Simulation summary

- GaCu8Ge2 (space group Immm): r²SCAN imaginary part of the interband dielectric function at 3 eV 12, imaginary part of the interband dielectric function at 5 eV 7.2
- InNbSb (space group Fddd): r²SCAN imaginary part of the interband dielectric function at 3 eV 23, imaginary part of the interband dielectric function at 5 eV 13
- NiLaO3 (space group Pm-3m): r2SCAN+U imaginary part of the interband dielectric function at 3 eV 2.8, imaginary part of the interband dielectric function at 5 eV 1.2
- Ti2NiAl (space group P4/mmm): r²SCAN imaginary part of the interband dielectric function at 0.5 eV 59, imaginary part of the interband dielectric function at 0.75 eV 39, imaginary part of the interband dielectric function at 1 eV 40, imaginary part of the interband dielectric function at 1.25 eV 28, imaginary part of the interband dielectric function at 1.5 eV 25, imaginary part of the interband dielectric function at 2 eV 23
- Pd4Ca2Si3 (space group Cmce): r²SCAN imaginary part of the interband dielectric function at 0.5 eV 60, imaginary part of the interband dielectric function at 0.75 eV 48, imaginary part of the interband dielectric function at 1 eV 32, imaginary part of the interband dielectric function at 1.25 eV 27, imaginary part of the interband dielectric function at 1.5 eV 23, imaginary part of the interband dielectric function at 2 eV 14
- MgRh2Ga (space group Fm-3m): r²SCAN imaginary part of the interband dielectric function at 0.5 eV 14, imaginary part of the interband dielectric function at 0.75 eV 15, imaginary part of the interband dielectric function at 1 eV 15, imaginary part of the interband dielectric function at 1.25 eV 15, imaginary part of the interband dielectric function at 1.5 eV 15, imaginary part of the interband dielectric function at 2 eV 15
- Au2LaBa (space group Pmn2_1): r²SCAN imaginary part of the interband dielectric function at 0.5 eV 74, imaginary part of the interband dielectric function at 0.75 eV 48, imaginary part of the interband dielectric function at 1 eV 34, imaginary part of the interband dielectric function at 1.25 eV 23, imaginary part of the interband dielectric function at 1.5 eV 16, imaginary part of the interband dielectric function at 2 eV 8.8
- CuMnSb2 (space group P-3m1): r²SCAN imaginary part of the interband dielectric function at 0.5 eV 57, imaginary part of the interband dielectric function at 0.75 eV 60, imaginary part of the interband dielectric function at 1 eV 44, imaginary part of the interband dielectric function at 1.25 eV 35, imaginary part of the interband dielectric function at 1.5 eV 33, imaginary part of the interband dielectric function at 2 eV 25
- Co4MoTa (space group F-43m): r²SCAN imaginary part of the interband dielectric function at 3 eV 24, imaginary part of the interband dielectric function at 5 eV 10
- ZnIr4Sc5 (space group P4/mmm): r²SCAN imaginary part of the interband dielectric function at 0.5 eV 51, imaginary part of the interband dielectric function at 0.75 eV 57, imaginary part of the interband dielectric function at 1 eV 73, imaginary part of the interband dielectric function at 1.25 eV 43, imaginary part of the interband dielectric function at 1.5 eV 29, imaginary part of the interband dielectric function at 2 eV 13
- Au2Y6Se3S (space group C2/m): r²SCAN imaginary part of the interband dielectric function at 0.5 eV 42, imaginary part of the interband dielectric function at 0.75 eV 27, imaginary part of the interband dielectric function at 1 eV 20, imaginary part of the interband dielectric function at 1.25 eV 16, imaginary part of the interband dielectric function at 1.5 eV 14, imaginary part of the interband dielectric function at 2 eV 9.0
- NiZrHfSi2 (space group C2/m): r²SCAN imaginary part of the interband dielectric function at 3 eV 14, imaginary part of the interband dielectric function at 5 eV 11